When Pd substituting for V in VIr3 (Pm-3m) (1 in 8) is calculated with HSE, the ΔE_sub is 3.3 eV.

We ran r²SCAN+rVV10 on a substitutional molybdenum impurity at the iron site in L12 FePd3 (Pm-3m) (on 1 of 8 sublattice sites) and found that its ΔE_sub is 0.4 eV.

When a substitutional strontium impurity at the lanthanum site in CaLa2Pd3 (P4/mmm) (on 1 of 8 sublattice sites) is calculated with GGA-PBEsol, the ΔE_sub is 0.3 eV.

We ran DFT-LDA on a substitutional iodine impurity at the selenium site (site 2 of 2) in Pb6SSe2Te3 (P3m1) (on 1 of 8 sublattice sites) (remark: doubtful: it includes the strain energy of another functional's geometry) and found that its ΔE_sub is -0.1 eV.

We ran r²SCAN on P substituting for Ir in IrO2 (P42/mnm) (1 in 8) (remark: doubtful) and found that its ΔE_sub is -1.8 eV.

When a substitutional tin impurity at the selenium site (next to 2 Cu and 2 Ge) in orthorhombic Cu2GeSe3 (on 1 of 15 sublattice sites) is calculated with GGA-PBEsol (remark: doubtful: it relaxed to a cell whose proportions differ from the given one's by over 8%), the ΔE_sub is 0.8 eV.

We ran r²SCAN on a substitutional nickel impurity at the gold site in AuMg3 (P31m) (on 1 of 18 sublattice sites) (remark: doubtful: it includes the strain energy of another functional's geometry) and found that its ΔE_sub is 1.5 eV.

When a substitutional silicon impurity at the phosphorus site (next to 1 Al and 3 Ga) in AlAs5Ga6P2 (Cm) (on 1 of 6 sublattice sites) is calculated with r²SCAN+rVV10, the ΔE_sub is 2.0 eV.

We ran HSE on a substitutional indium impurity at the lead site (site 1 of 2) in O4Pb3 (Pbam) (on 1 of 12 sublattice sites) (remark: doubtful: it includes the strain energy of another functional's geometry) and found that its ΔE_sub is -0.4 eV.

We ran WC on Ta substituting for W (next to 9 Al and 3 Cu) in W2AgCuAl8 (P312) (1 in 6) (remark: doubtful: it includes the strain energy of another functional's geometry) and found that its ΔE_sub is -0.2 eV.

When a substitutional iodine impurity at the sulfur site (site 3 of 3) in Cd3S2Te (Fdd2) (on 1 of 8 sublattice sites) is calculated with r²SCAN, the ΔE_sub is 1.4 eV.

When a substitutional bismuth impurity at the tin site in Hf6MnSn2 (P-62m) (on 1 of 6 sublattice sites) is calculated with TM (remark: doubtful: it includes the strain energy of another functional's geometry), the ΔE_sub is 0.7 eV.

When a substitutional oxygen impurity at the carbon site (next to 2 Hf and 4 Zr) in C2HfN5Zr6 (Imm2) (on 1 of 4 sublattice sites) is calculated with AM05 (remark: doubtful: it includes the strain energy of another functional's geometry), the ΔE_sub is -3.2 eV.

When a substitutional oxygen impurity at the fluorine site in CaF6Rb2Zn (Fm-3m) (on 1 of 24 sublattice sites) is calculated with SevenNet-0 (machine-learned potential), the ΔE_sub is 3.7 eV.

When a substitutional indium impurity at the zinc site (site 3 of 3) in Ca2Ga3SiZn4 (P-4m2) (on 1 of 12 sublattice sites) is calculated with HSE, the ΔE_sub is 0.3 eV.

We ran r²SCAN+rVV10+SOC on a substitutional titanium impurity at the indium site in α′-Ag3In (Pm-3m) (on 1 of 8 sublattice sites) and found that its ΔE_sub is 0.7 eV.

When a substitutional indium impurity at the niobium site in AlB2-type B2Nb (on 1 of 8 sublattice sites) is calculated with TM, the ΔE_sub is 5.4 eV.

When a substitutional bismuth impurity at the sulfur site in chalcopyrite CuInS2 (I-42d) (on 1 of 16 sublattice sites) is calculated with HSE (remark: doubtful: it includes the strain energy of another functional's geometry), the ΔE_sub is 2.5 eV.

We ran GGA-PBEsol on Zn substituting for Ga in SrGaSi (P-6m2) (1 in 8) and found that its ΔE_sub is 0.0 eV.

We ran r²SCAN+SOC on Pb substituting for Pt in Ru3PtPd2Si3 (Pm) (1 in 4) (remark: doubtful: it includes the strain energy of another functional's geometry) and found that its ΔE_sub is 3.6 eV.

We ran HSE on a substitutional hafnium impurity at the zirconium site (15-fold site) in AlSZr3 (Cmcm) (on 1 of 18 sublattice sites) and found that its ΔE_sub is 0.3 eV.

When a substitutional rhodium impurity at the germanium site in GeS2 (I-42d) (on 1 of 10 sublattice sites) is calculated with GGA-PBEsol, the ΔE_sub is 2.0 eV.

When a substitutional platinum impurity at the palladium site in InPdSr (Pnma) (on 1 of 8 sublattice sites) is calculated with HSE (remark: doubtful: it includes the strain energy of another functional's geometry), the ΔE_sub is -0.3 eV.

When a substitutional tin impurity at the phosphorus site (next to 3 Al and 1 Ga) in Al3Ga5N6P2 (Cm) (on 1 of 4 sublattice sites) is calculated with r²SCAN+D3(BJ)-ATM, the ΔE_sub is 4.7 eV.